Simulation summary

When Y4BSe3 in Cmmm, #65 is calculated with r²SCAN, the mass density is 5.43 g/cm3, the decomposition energy ΔE_d (compound minus competing phases) is 12 meV per atom and the DOS at E_F is 0.25 per eV per atom. We ran r²SCAN on the (100) surface of Gd3MgO in Pm-3m (remark: on the Gd2O side of (100), with the saddle 0.05 eV below the gas) and found that its ΔE‡_diss from H2(g) (r²SCAN) is 0 eV. We ran r²SCANh on Ag16HfSi7S24 in P1, #1 and found that its theoretical band-gap energy (incl. SOC) is 2.40 eV, its mass density is 4.55 g/cm3 and its decomposition energy ΔE_d (compound minus competing phases) is 28 meV per atom. We ran the study of adsorption in HSE06+D4 (starting from r²SCAN's structures) on a (001)-oriented surface of N-niobia and found that its CO adsorption energy (HSE06+D4) is -0.33 eV. When MnInSi in I4/mmm, #139 is calculated with r²SCAN, the mass density is 6.58 g/cm3, the decomposition energy ΔE_d (compound minus competing phases) is 159 meV per atom, the energy of cohesion is 3.49 eV atom⁻¹ and the DOS at E_F is 0.62 per eV per atom. We ran r²SCAN on Pd4GaSi in Pnma, #62 and found that its magnetization M is 0.0 μ_B/atom. We ran HSE on Be2Si2As3P in C2, #5 and found that its theoretical minimum direct energy gap is 1.67 eV and its theoretical band-gap energy (incl. SOC) is 1.53 eV. When Sr3Er2O5Cl2 in I4/mmm is calculated with HSE (remark: 4f levels left out), the theoretical band-gap energy is 4.9 eV. When TiNbSbO6 in P1, #1 is calculated with HSE, the theoretical band-gap energy is 3.3 eV. We ran r²SCAN on a (310)-oriented surface of manganese gallium nitride in Pm-3m, #221 and found that its workfunction is 4.0 eV. We ran r²SCAN on Ne at an interstitial site (Ne_i) in Ag4Zn3Al2 in P-1, #2 (remark: with one Zn atom pushed out of its site) and found that its relaxation volume of one Ne interstitial is 32.6 Å3. We ran r²SCAN on a (010)-oriented surface of NaCuHf2Se5 in Cmcm, #63 and found that its ionisation energy is 4.1 eV. When the (111) surface of Cs2HgTe in Fm-3m is calculated with r²SCAN+rVV10, the γ_surf is 0.2 J/m^2. We ran HSE on TmCuW2O8 in P2/c, #13 (remark: 4f levels left out) and found that its theoretical minimum direct energy gap is 2.56 eV and its theoretical band-gap energy (incl. SOC) is 2.36 eV. We ran HSE on SrLaNiRuO6 in Cm and found that its theoretical minimum direct energy gap is 2.64 eV. When stannite-type Cu2HgSnTe4 (face: (0 0 1)) is calculated with a learned potential, on slabs that it relaxed and DFT didn't, the Wulff-averaged surface energy from slabs optimized by a machine learning interatomic potential without DFT relaxation is 0.46 J/m^2, the percentage area of the dominant form in the equilibrium habit, from slabs optimised with a machine-learned interatomic potential and not DFT is 24 %, the equilibrium morphology flatness from MLFF-optimised slabs without DFT re-optimisation is 1.21, the equilibrium crystal shape (ECS) elongation from MLFF-relaxed slabs without DFT relaxation is 1, the Wulff particle sphericity Ψ (surface slabs relaxed by a machine-learning force field, not DFT) is 0.96 and the A({001})/A_total in the Wulff construction (slabs relaxed by MLIP only, not DFT) is 20 %. When Ag2SiF6 in P-3m1 is calculated with r²SCAN+rVV10, the magnetization M is 0.0 μ_B/atom. When TiNbBe4 in F-43m, #216 is calculated with r²SCAN, the mass density is 4.32 g/cm3, the decomposition energy ΔE_d (compound minus competing phases) is 31 meV per atom, the energy of cohesion is 4.60 eV atom⁻¹ and the DOS at E_F is 0.24 per eV per atom. When a (123)-oriented surface of Ba6Mg7F26 in Immm, #71 (alternate slab termination) is calculated with r²SCAN, the γ_surf is 0.7 J/m^2. When Sc replacing Zr (ScZr) in o-zirconium(IV) nitride is calculated with r²SCAN, against HSE06's band edges, the donor ionization energy ΔE_D from the conduction band edge is 1.89 eV, the energy separation between the deepest defect level and the nearest band edge is 0.10 eV and the acceptor transition level of the dopant relative to the valence-band maximum is 0.10 eV. We ran optB86b-vdW on SnSe3 in P21/m, #11 and found that its enthalpy of formation is -0.2 eV atom⁻¹. We ran r²SCAN on CdAsP in P43212, #96 and found that its mass density is 4.74 g/cm3, its decomposition energy ΔE_d (compound minus competing phases) is 26 meV per atom and its energy of cohesion is 2.59 eV atom⁻¹. When the (112) surface of CaPtZn in Pnma is calculated with r²SCAN, the γ_surf is 1.0 J/m^2. When Sm2As4O9 in P-1, #2 is calculated with r²SCAN+rVV10, the enthalpy of formation is -2.3 eV atom⁻¹. When a (101)-oriented surface of In3AsS2 in Pmma, #51 is calculated with r²SCAN, the γ_surf is 0.6 J/m^2. When wolframite-type scandium tantalate is calculated with r²SCAN, the average volume per atom is 12 A^3/atom. We ran HSE06 (on a learned potential's structures, which DFT didn't relax again where its forces were small, with any size correction from that potential's own relaxations, and in HSE06's lattice) on spinel ZnSc2O4 (ion: Cu, by: interstitial, directions: 1) and found that its HSE06 diffusion barrier for interstitial copper along the most favourable path is 0.123 eV. We ran r²SCAN+rVV10 on Pr3CuSi3 in Imm2, #44 and found that its shear modulus is 52 GPa and its Young's modulus is 130 GPa. We ran r²SCAN+rVV10 on AuSn5Se4 in I4/m, #87 and found that its average volume per atom is 25 A^3/atom. When NaCo2Si3 in Cmcm, #63 is calculated with r²SCAN+rVV10, the shear modulus is 63 GPa and the Young's modulus is 162 GPa. When Mg5Pd6Si in Cmmm, #65 is calculated with r²SCAN, the average volume per atom is 15 A^3/atom. When copper thiophosphate in Pmn21, #31 is calculated with HSE, the enthalpy of formation is -0.4 eV atom⁻¹.